Calculated properties

With PBE+D3(BJ), we obtain for 1T-TiTe2 in P-3m1 (remark: without LO-TO splitting) an ω<sub>max</sub>(Γ) of 283 1/cm.